Simulation summary

Calculations on MgPd$_{2}$Sn (Fm$\bar{3}$m) (pair: Mg Sn) with PET-MAD, in a cluster expansion on structures that the potential relaxed and DFT didn't yield an order–disorder transition temperature from an MLIP-based cluster expansion of 2190 K, a temperature at which the structure becomes fully disordered in a cluster expansion trained on machine-learning potential energies of 2220 K, an antisite concentration at 1000 K from a cluster expansion fitted to a machine-learned potential of 0.1 % and an E$_{ord}$ (MLIP-CE) of 77 meV atom⁻¹.
With PET-MAD, in a cluster expansion on structures that the potential relaxed and DFT didn't, we obtain for TaRh$_{2}$B$_{2}$ (P3$_{1}$) an order–disorder transition temperature from an MLIP-based cluster expansion of 3031 K, an antisite concentration at 1000 K from a cluster expansion fitted to a machine-learned potential of 0.0 % and an E$_{ord}$ (MLIP-CE) of 162 meV atom⁻¹.
Calculations on ScMg2NbC (P3m1) (pair: Nb Sc) with PET-MAD, in a cluster expansion on structures that the potential relaxed and DFT didn't yield an order–disorder transition temperature from an MLIP-based cluster expansion of 755 K, a temperature at which the structure becomes fully disordered in a cluster expansion trained on machine-learning potential energies of 800 K, an antisite concentration at 1000 K from a cluster expansion fitted to a machine-learned potential of 50 % and an E$_{ord}$ (MLIP-CE) of 21 meV atom⁻¹.
Calculations on HfTiSn (P6$_{3}$/mmc) (pair: Hf Ti) with PET-MAD, in a cluster expansion on structures that the potential relaxed and DFT didn't yield an order–disorder transition temperature from an MLIP-based cluster expansion of 1440 K, an antisite concentration at 1000 K from a cluster expansion fitted to a machine-learned potential of 12.1 % and an E$_{ord}$ (MLIP-CE) of 58 meV atom⁻¹.
With PET-MAD, in a cluster expansion on structures that the potential relaxed and DFT didn't, we obtain for CaZn2Al2 (I4/mmm) (pair: Al Zn) an order–disorder transition temperature from an MLIP-based cluster expansion of 1550 K, an antisite concentration at 1000 K from a cluster expansion fitted to a machine-learned potential of 8.5 % and an E$_{ord}$ (MLIP-CE) of 73 meV atom⁻¹.
With PET-OMATPES, in a cluster expansion on structures that the potential relaxed and DFT didn't, we obtain for Ti3Mo2Ga3H (P63/mcm) (pair: Mo Ti) an order–disorder transition temperature from an MLIP-based cluster expansion of 694 K, an antisite concentration at 1000 K from a cluster expansion fitted to a machine-learned potential of 30.8 % and an E$_{ord}$ (MLIP-CE) of 39 meV atom⁻¹.
Calculations on TlCa2BiS4 (Cmmm) (pair: Bi Tl) with PET-MAD, in a cluster expansion on structures that the potential relaxed and DFT didn't yield an order–disorder transition temperature from an MLIP-based cluster expansion of 2591 K, a temperature at which the structure becomes fully disordered in a cluster expansion trained on machine-learning potential energies of 2760 K, an antisite concentration at 1000 K from a cluster expansion fitted to a machine-learned potential of 0.0 % and an E$_{ord}$ (MLIP-CE) of 43 meV atom⁻¹.
With PET-MAD, in a cluster expansion on structures that the potential relaxed and DFT didn't, we obtain for Hf$_{2}$CN (R$\bar{3}$m) (pair: C N) an order–disorder transition temperature from an MLIP-based cluster expansion of 246 K, a temperature at which the structure becomes fully disordered in a cluster expansion trained on machine-learning potential energies of 250 K, an antisite concentration at 1000 K from a cluster expansion fitted to a machine-learned potential of 49.9 % and an E$_{ord}$ (MLIP-CE) of 12 meV atom⁻¹.
Calculations on Hf$_{3}$IrAu$_{2}$Al$_{3}$ (P$\bar{6}$2m) (pair: Au Ir) with PET-MAD, in a cluster expansion on structures that the potential relaxed and DFT didn't yield an order–disorder transition temperature from an MLIP-based cluster expansion of 2380 K, an antisite concentration at 1000 K from a cluster expansion fitted to a machine-learned potential of 2.2 % and an E$_{ord}$ (MLIP-CE) of 47 meV atom⁻¹.
Calculations on Nb$_{2}$W$_{2}$Al$_{11}$ (C2/m) (pair: Nb W) with PET-MAD, in a cluster expansion on structures that the potential relaxed and DFT didn't yield an order–disorder transition temperature from an MLIP-based cluster expansion of 805 K, an antisite concentration at 1000 K from a cluster expansion fitted to a machine-learned potential of 23.4 % and an E$_{ord}$ (MLIP-CE) of 15 meV atom⁻¹.
Calculations on Sr$_{2}$Y$_{4}$As$_{3}$ (P$\bar{3}$m1) (pair: Sr Y) with PET-MAD, in a cluster expansion on structures that the potential relaxed and DFT didn't yield an order–disorder transition temperature from an MLIP-based cluster expansion of 2852 K, an antisite concentration at 1000 K from a cluster expansion fitted to a machine-learned potential of 5.3 % and an E$_{ord}$ (MLIP-CE) of 130 meV atom⁻¹.
With PET-MAD, in a cluster expansion on structures that the potential relaxed and DFT didn't, we obtain for TiWTc$_{2}$ (Fm$\bar{3}$m) (pair: Ti W) an order–disorder transition temperature from an MLIP-based cluster expansion of 1100 K, a temperature at which the structure becomes fully disordered in a cluster expansion trained on machine-learning potential energies of 1120 K, an antisite concentration at 1000 K from a cluster expansion fitted to a machine-learned potential of 10.4 % and an E$_{ord}$ (MLIP-CE) of 37 meV atom⁻¹.
Calculations on KAlSn (P4/nmm) (pair: Al Sn) with PET-MAD, in a cluster expansion on structures that the potential relaxed and DFT didn't yield an order–disorder transition temperature from an MLIP-based cluster expansion of 3610 K, an antisite concentration at 1000 K from a cluster expansion fitted to a machine-learned potential of 0.1 % and an E$_{ord}$ (MLIP-CE) of 137 meV atom⁻¹.